Calculated properties

According to r²SCAN+rVV10, C6H5IO (P212121) has a Bader partial charge averaged over C sites of 0.03 e, a Bader partial charge averaged over H sites of 0.19 e, a Bader partial charge averaged over O sites of -1.24 e and a Bader partial charge averaged over I sites of 0.11 e. At the r²SCAN+rVV10 level, CaAgScTe₃ (calcium silver scandium telluride) (P2₁/m) shows a Bader partial charge averaged over Ag sites of -0.02 e, a Bader partial charge averaged over Ca sites of 1.48 e, a Bader partial charge averaged over Sc sites of 1.70 e and a Bader partial charge averaged over Te sites of -1.05 e. At the r2SCAN meta-GGA level, the Ca-Cu-Ga compound Ca₂Cu₂Ga (Immm) shows a Bader partial charge averaged over Ca sites of 1.32 e, a Bader partial charge averaged over Cu sites of -0.84 e and a Bader partial charge averaged over Ga sites of -0.96 e. At the r²SCAN+rVV10 level, BaAg₈Se₆ (barium silver selenide) (R3̄) shows a Bader partial charge averaged over Ag sites of 0.26 e, a Bader partial charge averaged over Ba sites of 1.44 e and a Bader partial charge averaged over Se sites of -0.59 e. At the r2SCAN meta-GGA level, the Ni-Ir-Zn compound Ni₅IrZn₄ (P4/mmm) shows a Bader partial charge averaged over Ni sites of -0.12 e, a Bader partial charge averaged over Ir sites of -0.30 e and a Bader partial charge averaged over Zn sites of 0.23 e. At the r2SCAN meta-GGA level, the Yb-Ga-Al compound YbGa₂Al₂ (I4/mmm) shows a Bader partial charge averaged over Yb sites of 1.37 e, a Bader partial charge averaged over Ga sites of -1.90 e and a Bader partial charge averaged over Al sites of 1.22 e. According to r2SCAN meta-GGA, ScTi₂P (scandium titanium phosphide) (Cmcm) has a Bader partial charge averaged over Sc sites of 1.32 e, a Bader partial charge averaged over Ti sites of 0.44 e and a Bader partial charge averaged over P sites of -2.20 e. According to r2SCAN meta-GGA, the Y-Pd-Al compound Y₄Pd₃Al (Pmm2) has a Bader partial charge averaged over Y sites of 1.60 e, a Bader partial charge averaged over Pd sites of -1.80 e and a Bader partial charge averaged over Al sites of -0.97 e. At the r2SCAN meta-GGA level, ordered MgHf₀.₅Zr₄.₅ (P4/mmm) shows a Bader partial charge averaged over Mg sites of 1.41 e, a Bader partial charge averaged over Hf sites of -0.34 e and a Bader partial charge averaged over Zr sites of -0.27 e. At the r2SCAN meta-GGA level, Mg₉Si₅ (magnesium silicide) (R3̄) shows a Bader partial charge averaged over Mg sites of 1.54 e and a Bader partial charge averaged over Si sites of -2.78 e. According to r²SCAN+rVV10, Li₂TlBiCl₆ (lithium thallium bismuth chloride) (R3̄) has a Bader partial charge averaged over Li sites of 0.91 e, a Bader partial charge averaged over Tl sites of 0.80 e, a Bader partial charge averaged over Bi sites of 1.75 e and a Bader partial charge averaged over Cl sites of -0.73 e. At the r²SCAN+rVV10 level, Rb₃K₂BaBr₆ (rubidium potassium barium bromide) (C2/m) shows a Bader partial charge averaged over Rb sites of 0.81 e, a Bader partial charge averaged over K sites of 0.83 e, a Bader partial charge averaged over Ba sites of 1.29 e and a Bader partial charge averaged over Br sites of -0.89 e. According to r2SCAN meta-GGA, the Ba-Cd compound BaCd₂ (Imma) has a Bader partial charge averaged over Ba sites of 1.16 e and a Bader partial charge averaged over Cd sites of -0.58 e. At the r2SCAN meta-GGA level, Sr₂Cu₄AlSi₃ (strontium copper aluminum silicide) (P4̄m2) shows a Bader partial charge averaged over Sr sites of 1.34 e, a Bader partial charge averaged over Cu sites of -0.64 e, a Bader partial charge averaged over Al sites of 1.28 e and a Bader partial charge averaged over Si sites of -0.46 e. At the r2SCAN meta-GGA level, PdPtAgIn (F-43m) shows a Bader partial charge averaged over Pd sites of -0.27 e, a Bader partial charge averaged over Pt sites of -0.71 e, a Bader partial charge averaged over Ag sites of 0.12 e and a Bader partial charge averaged over In sites of 0.86 e. According to r2SCAN meta-GGA, LaCu₂InO₄ (lanthanum copper indium oxide) (P3̄m1) has a Bader partial charge averaged over La sites of 2.09 e, a Bader partial charge averaged over Cu sites of 0.56 e, a Bader partial charge averaged over In sites of 1.91 e and a Bader partial charge averaged over O sites of -1.28 e. At the r²SCAN+U level, ZnMnTi₂O₆ (zinc manganese titanium oxide) (R3) shows a Bader partial charge averaged over Zn sites of 1.39 e, a Bader partial charge averaged over Mn sites of 1.58 e, a Bader partial charge averaged over Ti sites of 2.35 e and a Bader partial charge averaged over O sites of -1.28 e. At the r2SCAN meta-GGA level, the Ca-Au-Sn compound Ca₃Au₄Sn (R3̄m) shows a Bader partial charge averaged over Ca sites of 1.41 e, a Bader partial charge averaged over Au sites of -1.10 e and a Bader partial charge averaged over Sn sites of 0.17 e. According to r²SCAN+rVV10, K₂Zn₂SbAs (P6̄m2) has a Bader partial charge averaged over K sites of 0.77 e, a Bader partial charge averaged over Zn sites of 0.25 e, a Bader partial charge averaged over Sb sites of -0.90 e and a Bader partial charge averaged over As sites of -1.14 e. According to r2SCAN meta-GGA, Ti₈CO₃ (C2/m) has a Bader partial charge averaged over Ti sites of 0.81 e, a Bader partial charge averaged over C sites of -2.06 e and a Bader partial charge averaged over O sites of -1.46 e. According to r2SCAN meta-GGA, YAu2Zn (Pnma) has a Bader partial charge averaged over Y sites of 1.82 e, a Bader partial charge averaged over Au sites of -1.03 e and a Bader partial charge averaged over Zn sites of 0.24 e. According to r2SCAN meta-GGA, ZrZnSi (P-6m2) has a Bader partial charge averaged over Zr sites of 1.51 e, a Bader partial charge averaged over Zn sites of -0.61 e and a Bader partial charge averaged over Si sites of -0.90 e. At the r2SCAN meta-GGA level, the Gd-Cu-In compound GdCuIn (P6̄2m) shows a Bader partial charge averaged over Gd sites of 1.41 e, a Bader partial charge averaged over Cu sites of -0.94 e and a Bader partial charge averaged over In sites of -0.46 e. According to r2SCAN meta-GGA, the Sr-Rh-Ag compound Sr₄Rh₂Ag (Cm) has a Bader partial charge averaged over Sr sites of 1.17 e, a Bader partial charge averaged over Rh sites of -1.71 e and a Bader partial charge averaged over Ag sites of -1.27 e. According to r2SCAN meta-GGA, the La-Rh-Pd-Ga compound LaRhPd₂Ga₄ (R3̄m) has a Bader partial charge averaged over La sites of 1.50 e, a Bader partial charge averaged over Rh sites of -0.69 e, a Bader partial charge averaged over Pd sites of -0.80 e and a Bader partial charge averaged over Ga sites of 0.20 e. According to r2SCAN meta-GGA, YAl2Si2 (P-3m1) has a Bader partial charge averaged over Y sites of 1.63 e, a Bader partial charge averaged over Al sites of 1.81 e and a Bader partial charge averaged over Si sites of -2.63 e. At the r²SCAN+rVV10 level, PtSn(NH3)4Cl6 (Cmce) shows a Bader partial charge averaged over Pt sites of 0.74 e, a Bader partial charge averaged over Sn sites of 2.14 e, a Bader partial charge averaged over N sites of -1.08 e, a Bader partial charge averaged over H sites of 0.44 e and a Bader partial charge averaged over Cl sites of -0.64 e. According to r2SCAN meta-GGA, HgAl₂O₄ (mercury aluminum oxide) (I4̄) has a Bader partial charge averaged over Hg sites of 1.06 e, a Bader partial charge averaged over Al sites of 2.56 e and a Bader partial charge averaged over O sites of -1.55 e. At the r²SCAN+rVV10 level, LiBaGaSb2 (I-4m2) shows a Bader partial charge averaged over Li sites of 0.86 e, a Bader partial charge averaged over Ba sites of 1.34 e, a Bader partial charge averaged over Ga sites of 0.19 e and a Bader partial charge averaged over Sb sites of -1.20 e. At the r²SCAN+rVV10 level, Rb₂LiSbS₄ (Fddd) shows a Bader partial charge averaged over Rb sites of 0.85 e, a Bader partial charge averaged over Li sites of 0.87 e, a Bader partial charge averaged over Sb sites of 1.62 e and a Bader partial charge averaged over S sites of -1.05 e. At the r2SCAN meta-GGA level, Mo₂P (molybdenum phosphide) (P2₁/m) shows a Bader partial charge averaged over Mo sites of 0.52 e and a Bader partial charge averaged over P sites of -1.03 e. At the r2SCAN meta-GGA level, the Mo-Pd-Ag compound MoPd₅Ag₂ (I4/mmm) shows a Bader partial charge averaged over Mo sites of 1.07 e, a Bader partial charge averaged over Pd sites of -0.24 e and a Bader partial charge averaged over Ag sites of 0.07 e.